Computed values

P₃Cl (Cmc2₁, orthorhombic) by DFT-LDA (remark: doubtful) => formation energy per atom -0.01 eV/atom
Cd₃HgSTe₃ (P3m1, trigonal) by DFT-LDA => formation energy per atom -0.34 eV/atom
Mg₂CdZnTe₄ (R3m, rhombohedral) by GGA-PBEsol => formation energy per atom -0.50 eV/atom
PtAl₄Ge (P4/mmm, tetragonal) by GGA-PBEsol => formation energy per atom -0.46 eV/atom
Li2HfCl6 (R-3) by SevenNet-l3i5+D3(BJ) (machine-learned potential) => formation energy per atom -1.99 eV/atom
BaLuPd2P2 (P-3m1) by r²SCAN => formation energy per atom -1.22 eV/atom
CaAg₂SiSe₄ (I222, orthorhombic) by DFT-LDA (remark: doubtful: it relaxed to a cell whose proportions differ from the given one's by over 8%) => formation energy per atom -0.66 eV/atom
Mn₂FeSn (F-43m, cubic) by r²SCAN => formation energy per atom 0.13 eV/atom
YAlGe (Cmcm) by GGA-PBEsol => formation energy per atom -0.56 eV/atom
ZrGe₂S₂Se₄ (C2, monoclinic) by r2SCAN+rVV10 (remark: doubtful: it relaxed to a cell whose proportions differ from the given one's by over 8%) => formation energy per atom -0.62 eV/atom
ordered Bi₂Te₀.₅Se₂.₅ (Cm, monoclinic) by r2SCAN+D3(BJ) => formation energy per atom -0.41 eV/atom
ordered PtSe₀.₅S₀.₅ (Fmmm, orthorhombic) by r2SCAN+rVV10 (remark: doubtful: it includes the strain energy of another functional's geometry) => formation energy per atom -0.43 eV/atom